| Formula | Symmetry | Functional | Remark | Magnetic moment [μB/atom] |
|---|---|---|---|---|
| tetragonal Be$_{2}$SnGeP$_{4}$ | I$\bar{4}$, #82 | r2SCAN | - | 0.00 |
| cubic Ti$_{3}$InC$_{4}$ | Pm$\bar{3}$m, #221 | r2SCAN | - | 0.00 |
| tetragonal Ba$_{3}$Hf$_{2}$O$_{7}$ | I4/mmm, #139 | PBE0 | - | 0.00 |
| tetragonal Sc$_{2}$IrCd | P4/mmm, #123 | r2SCAN | - | 0.00 |
| monoclinic CaGe$_{3}$Se$_{4}$ | Pm, #6 | HSEsol | - | 0.00 |
| orthorhombic Mg$_{3}$TeSe$_{2}$ | Cmc2$_{1}$, #36 | r2SCAN | - | 0.00 |
| rhombohedral Mo$_{4}$Ru | R$\bar{3}$m, #166 | r2SCAN | - | 0.00 |
| SrHfP2 | R-3m | HSE06 | - | 0.00 |
| Pb2Sb2O7 | Ima2 | r2SCAN | - | 0.00 |
| Heusler ScPt$_{2}$Al | - | r2SCAN | - | 0.00 |
| cubic Y$_{2}$AuSn | Fm$\bar{3}$m, #225 | r2SCAN+rVV10 | - | 0.18 |
| tetragonal PrZnSbO | P4/nmm, #129 | HSE06 | 4f moments left out | 0.00 |